## La2 Pd4 Sb3 Sc1 [No. 115]
GGA-PBEsol results
formation energy from the elements: -1.0 eV per atom

## Heusler TaCo2Ga
MS-B86bl results
net magnetization: 0.5 μB/atom

## In1 Sc1 Se3 Zn1(0 1 0) [No. 11], 3.9 Å film
HSEsol results
calculated minimum direct band gap: 2.782 eV

## Sc5 Si2 Te2(1 1 0) [No. 64], 12.9 Å film
HSE12 results
DOS within ~0.2 eV of E_F: 0.556 states/eV per atom

## F3 In1 Tl1(1 0 1) [No. 139], 12.7 Å film
HISS results
calculated E_g: 0.0 eV

## Sr4SnP [P4/mmm]
r²SCAN results
formation energy from the elements: -0.9 eV per atom

## Fe1 Pt1 Sc2(1 1 0) [No. 123], 9.0 Å film
mBEEF results
DOS within ~0.2 eV of E_F: 0.676 states/eV per atom
spin polarization P close to the Fermi level: -7.49 %
highest spin magnetic moment among all atomic sites: 2.784 μ_B

## C2 Nb1 V2 [No. 166]
BEEF-vdW results
DOS within ~0.4 eV of E_F: 0.561 states/eV per atom

## Bi1 N2 Sc4 Sn1(11-20) [No. 187], 8.3 Å film
GGA-PBEsol results
WF: 3.5 eV

## Cr1 N5 Nb4 [No. 87]
optPBE-vdW results
DOS within ~0.2 eV of E_F: 0.432 states/eV per atom
spin polarization P close to the Fermi level: 27.25 %
highest spin magnetic moment among all atomic sites: 2.581 μ_B

## NaCl-type InTe, In-site Pd (PdIn), 1 in 27
r²SCAN results
DOS within ~0.4 eV of E_F: 0.430 states/eV per atom

## Ti3Pt [Pm-3n], Zn substituting for Ti, 1 in 24
r²SCAN results
DOS within ~0.4 eV of E_F: 1.088 states/eV per atom